Simulation summary

With PET-OMat-S (machine-learned potential), we obtain for scandium-site magnesium (MgSc) in LaLuSc2O6 (Imm2) (1 out of 6) a substitution energy of 3.9 eV.